DFT results

Mn2FeCr3O8 in R-3m; r2SCAN+U (remark: without LO-TO splitting); highest-frequency Γ mode without LO–TO splitting 665 cm-1
PtTe$_{2}$F in C2/m; r2SCAN+rVV10 and r2SCAN; average ħω_LO 25 meV
CuAu-ordered AlCuS$_{2}$; DFT (r2SCAN); pressure dependence ∂ν$_{i}$/∂P of the highest-frequency vibration 5.0 cm-1/GPa; mode Grüneisen parameter γ of the highest optical phonon 0.99; minimum phonon Gruneisen parameter with a low-frequency cutoff of 50 cm-1 -0.4; modulus of volume elasticity 90 GPa; vs experiment: AlCuS2 (chalcopyrite, I-42d): bulk modulus = 94 GPa
Ni$_{2}$B in I4/mcm; DFT (r2SCAN); electron-phonon resistivity at 300 K 8 uOhm cm; vs experiment: resistivity = 14 μΩ cm (298 K)
NiThSi in I4$_{1}$md; PBEsol with spin–orbit coupling; ħω_ph at 50% of cumulative ρ(77 K) 10 meV
BaSrNb4O12 in P4/mmm, electrons; HSE06 with spin–orbit coupling; (PF/τ)_max (300 K, abs(S) ≥ 100 μV/K) 22 ×10¹⁰ W/(m K² s)
LaCu7O12 in Im-3; DFT (r2SCAN); cell volume per atom 10 A^3/atom
Ag2Pd(SO4)2 in P-1; DFT (r2SCAN); ν of the strongest IR band 908 cm-1; integrated intensity of the strongest infrared absorption band 2481 km/mol; IR intensity summed over all modes 7396 km/mol; highest polar longitudinal optical phonon frequency 1237 cm-1
melilite-type MnBa$_{2}$Ge$_{2}$O$_{7}$; r2SCAN+U; r.m.s. amplitude of thermal vibration of O along the c-axis at T = 298 K 0.098 angstrom; root-mean-square displacement of oxygen perpendicular to the c axis at 298 K 0.115 angstrom
SnPtS in Pca2$_{1}$, inner-shell 2p3/2 electrons of S atoms; hybrid DFT (HSE06); binding energy with respect to the top of the valence band 161.07 eV
AlSr$_{3}$P$_{3}$ in Cmce; r2SCAN+rVV10; phonon cutoff frequency 425 cm-1; highest LO phonon frequency at Γ 425 cm-1; average phonon frequency 188 cm-1; Debye temperature from the mean phonon frequency 361 K; width of the largest phonon bandgap 53 cm-1; zero-point energy (ZPE) 35.0 meV per atom
InNi$_{2}$BiO$_{6}$ in R3; r2SCAN+U; one-dimensional r.m.s. amplitude of vibration of bismuth atoms at 0 K 0.026 angstrom; one-dimensional r.m.s. amplitude of vibration of nickel atoms at 0 K 0.038 angstrom; one-dimensional r.m.s. amplitude of vibration of indium atoms at 0 K 0.033 angstrom; one-dimensional r.m.s. amplitude of vibration of oxygen atoms at 0 K 0.053 angstrom
Fe5Ni4 in I4/mmm; DFT (r2SCAN); one-dimensional r.m.s. amplitude of vibration of iron atoms at 0 K 0.040 angstrom; one-dimensional r.m.s. amplitude of vibration of nickel atoms at 0 K 0.041 angstrom
In$_{4}$HgP$_{4}$S in R3m; HSE06 with spin–orbit coupling; intrinsic Seebeck coefficient at 600 K -748 uV/K; intrinsic Seebeck coefficient at 900 K -489 uV/K
Zn4InGaO7 in P63/mmc, at 600 K; DFT (r2SCAN); percentage ratio of third-order to harmonic forces under classical thermal sampling 26; four-phonon share of heat-carrying phonon scattering in per cent 17; percentage of lattice thermal conductivity from wave-like tunnelling 5
orthorhombic BaCaAl₄O₈ in Imm2; DFT (r2SCAN); c$_{v}$ at 298 K 0.586 kJ/(kg K)